Calculated properties

Q: What does PET-OMAD-S (machine-learned potential) give for ordered Mg0.5Cd0.5O (space group Pmmn) (remark: without LO-TO splitting)?
A: The highest Γ-point phonon frequency is 495 1/cm.

Q: What does PBEsol give for CaBr2Cl2 (space group P-1)?
A: The atomic volume is 29 Å^3/atom.

Task: estimate the LDA result for NbV3O10 (space group P1).
Answer: calculated energy band gap 1.5 eV

Task: estimate the r2SCAN result for Ir (-1.5% uniaxial strain along [111]).
Answer: unit-cell parameter a 3.835 Å, ρ_calc 22.64 g/cm³, ⟨d_NN⟩ 2.695 Å, distance from iridium to the closest atom in its first coordination shell 2.695 Å, first-shell Ir bond distance (max.) 2.728 Å and mean transverse normal strain 0.343 %
Measurements on unstrained Ir (Fm-3m) find a density of 22.5 g/cm³ (given as specific gravity). Measurements on unstrained Ir (fcc, Fm-3m) find a = 3.839 Å (synthetic).